Formula & Case & Functional & Remark & Adsorption energy, negative when adsorption is favourable [eV] \\
\hline
NEt3 adsorbed on amorphous SiO2 with 4.1 F per nm² & coverage 0.69 per nm², intact & r²SCAN+rVV10 & not checked against measurements; one small patch, and a learned potential made the glass; the surface is metastable, as it has a lower form & -0.62 \\